According to MACE-MPA-0 (machine-learned potential), a neutral Ti vacancy (site 2 of 2) in Ti4ZnSiC2 (space group P-6m2) (32-atom cell, from the pure elements) has a formation energy E_f of 4.2 eV.
At the PET-OMAD-S (machine-learned potential) level, Se_S⁰ in MoNbS₂Se₂ (space group P-6m2) (24-atom cell, from the pure elements) (remark: doubtful: it includes the strain energy of another functional's geometry) shows a formation energy E_f of 0.3 eV.
According to r2SCAN, S_Ge⁰ in MgGeCS (space group Pmm2) (32-atom cell, from the pure elements) has a formation energy E_f of 1.9 eV.
When Ge (Fd-3m) is measured, the vacancy formation energy is 2 eV (from quenched-in acceptor attributed to vacancy, quenching). At the PBE level, a neutral Ge vacancy in simple cubic Ge (space group Pm-3m) (32-atom cell, from the pure elements) shows a formation energy E_f of 0.6 eV.